First-principles data

KAg2Br3 in Pmmn
functional: r2SCAN+rVV10
energy offset between the first and second valence bands: 0.00 eV

CaPdZnSn2 in I-4m2
functional: r2SCAN
density of states at the Fermi level: 0.36 per eV per atom

Sc4NiGe8 in Pmm2
functional: r2SCAN
unscreened Drude plasma energy: 4.14 eV
lowest of the three principal unscreened plasma energies: 2.07 eV
lowest volume plasmon energy E_p: 16.59 eV
solar-weighted absorptance of an optically thick sample: 40 %
visible light transmission (VLT) through a 10 nm film: 21 %
spectral width of the indefinite-permittivity range: 0.00 eV

PtSi2 in Cmce
functional: r2SCAN
optical reflectivity R at 450 nm: 44 %
optical reflectivity R at 550 nm: 43 %
optical reflectivity R at 633 nm: 44 %
optical reflectivity R at 650 nm: 44 %